Computed values

Sn2GeBi3Sb3Se12, sheet; MACE-MPA-0 (machine-learned potential); formation energy: -0.33 eV/atom
InGa3Se2S2 (P3m1); PBE+D3(BJ); calculated widest gap near the Fermi level: 0.969 eV; calculated gap between filled and empty levels: 0.969 eV
GeO8Ti3 (C2/m); PBE (remark: doubtful: it includes the strain energy of another functional's geometry); formation energy: -2.64 eV/atom
MnW (Cmm2), (010) surface, 4.2 Å film; PBEsol; surface energy: 3.18 J/m2